First-principles data

[Sn(NH₃)₅]2+ in water, roughly square pyramidal, singlet by B3LYP-D4/C-PCM with no outer waters -> shortest bond length from Sn to ammonia 2.339 Å, longest bond length from Sn to ammonia 2.589 Å